DFT results

RPBE-D3//r²SCAN+rVV10 gives phenol adsorbed on amorphous SiO2 with 4.1 OH per nm² (not dissociated, surface concentration 0.69E14 cm-2) (remark: the same calculation in r2SCAN+rVV10 missed its lab check; one small patch, and a learned potential made the glass; the surface is metastable, as it has a lower form) an adsorption energy (negative if bound) of -1.02 eV. HSE06-D3//r²SCAN+rVV10 predicts that HNMe2 adsorbed on fluorinated monoclinic HfO2(001), with 7.6 bridging F per nm² (not dissociated, surface concentration 0.95E14 cm-2) (remark: not checked against measurements; one of several forms of this termination; the surface is metastable, as it has a lower form) has an adsorption energy (negative if bound) of -1.74 eV. r²SCAN+rVV10//rev-vdW-DF2 gives cyclo[CH2CH2CH2CH2CH2CH2] adsorbed on Ru(0001) (remark: the same calculation in rev-vdW-DF2 missed its lab check) an adsorption energy (negative if bound) of -0.90 eV and a formation energy (against CH4(g) and H2(g)) of 3.45 eV. r²SCAN+rVV10 gives 2,2,6,6-tetramethyl-3,5-heptanedione (enol) adsorbed on hydroxylated α-Al2O3(0001), with 15.3 bridging OH per nm² (not dissociated, surface concentration 0.73E14 cm-2) (remark: not checked against measurements) an adsorption energy (negative if bound) of -1.01 eV.